RuO2 (space group P42/mnm), rutile-type structure, in tension along [100], other stresses relaxed | DFT-r2SCAN (remark: run without spin, though a magnetic state lies lower at the highest stress; past the first instability in r2SCAN) | minimum Ru–O distance at maximum stress among atoms that are neighbors in the unstrained crystal 1.98 Å | d_max(Ru–O) at peak stress over pairs that are neighbors at zero strain 2.16 Å